Computed values

| Compound | Space group | Method | Result |
|---|---|---|---|
| Na<sub>5</sub>TcO<sub>6</sub> | C2/m | r2SCAN | electron effective mass m* 2.10 m₀ |
| RbAgCoCl<sub>4</sub> | P2<sub>1</sub>/m | r²SCAN+U+rVV10 | electric field gradient V<sub>zz</sub> at Co 0.68 ×10²¹ V/m²; Co-site field-gradient asymmetry parameter 0.09; magnitude of e²qQ/h at the Co site 6.91 MHz; max. NQR freq. (Co) 1.48 MHz |
| HfZrSbAs | P-3m1 | r2SCAN | mean atoms-in-molecules (AIM) charge on Hf 1.59 e; mean atoms-in-molecules (AIM) charge on Zr 1.55 e; mean atoms-in-molecules (AIM) charge on Sb -1.33 e; mean atoms-in-molecules (AIM) charge on As -1.81 e |
| ScAu<sub>8</sub>Ga<sub>2</sub> | C2/m | r2SCAN | unscreened Drude plasma frequency ħω_p 4.05 eV; minimum Drude plasma frequency over polarization directions 3.29 eV; lowest plasmon frequency 10.81 eV; Q<sub>LSP</sub> (−ε′/ε″) at 633 nm 0.38; α<sub>s</sub> (opaque sample) 33 %; light transmittance τ<sub>v</sub> of a 10 nm layer 17 % |
| ScZr<sub>5</sub>Au<sub>6</sub> | Cm | r2SCAN | electric field gradient V<sub>zz</sub> at Sc 1.37 ×10²¹ V/m²; Sc-site field-gradient asymmetry parameter 0.66; magnitude of e²qQ/h at the Sc site 7.28 MHz; max. NQR freq. (Sc) 1.49 MHz |
| Ti<sub>4</sub>Ir<sub>7</sub>Ge<sub>6</sub> | Im-3m | r2SCAN | shear modulus G 96.0 GPa; modulus of elasticity 252 GPa; Poisson's ratio (μ) 0.31; D<sub>calc</sub> 12.7 g/cm³; hydrostatic bulk modulus 220 GPa; Ranganathan–Ostoja-Starzewski anisotropy index 0.02 |
| Zn<sub>2</sub>Mn(AsO<sub>4</sub>)<sub>2</sub> | P-1 | r²SCAN+U | electric field gradient V<sub>zz</sub> at Zn -2.18 ×10²¹ V/m²; Zn-site field-gradient asymmetry parameter 0.82; magnitude of e²qQ/h at the Zn site 6.42 MHz; max. NQR freq. (Zn) 1.75 MHz; electric field gradient V<sub>zz</sub> at Mn 13.3 ×10²¹ V/m²; Mn-site field-gradient asymmetry parameter 0.38 |
| VPd<sub>2</sub>Pt<sub>3</sub> | P2<sub>1</sub>/m | r2SCAN | largest sphere-integrated spin magnetic moment 1.31 Bohr magnetons |
| K<sub>2</sub>CaP<sub>4</sub>O<sub>12</sub> | I-4 | r2SCAN | electric field gradient V<sub>zz</sub> at K -2.60 ×10²¹ V/m²; K-site field-gradient asymmetry parameter 0.02; magnitude of e²qQ/h at the K site 3.79 MHz; max. NQR freq. (K) 1.90 MHz; electric field gradient V<sub>zz</sub> at Ca 1.17 ×10²¹ V/m²; Ca-site field-gradient asymmetry parameter 0.00 |
| La<sub>2</sub>Pt<sub>3</sub>CuSi<sub>4</sub> | P-4m2 | r2SCAN | distance between the nearest platinum and silicon atoms 2.44 Å; distance between the nearest copper and silicon atoms 2.49 Å; distance between the nearest lanthanum and silicon atoms 3.25 Å |
| TaVMn | Imma | r2SCAN | net spin moment 0.00 Bohr magnetons per atom |
| LaHTe | P-6m2 | r2SCAN | ⟨V<sub>Bader</sub>⟩(La) 21.6 Å3; ⟨V<sub>Bader</sub>⟩(H) 9.4 Å3; ⟨V<sub>Bader</sub>⟩(Te) 38.3 Å3 |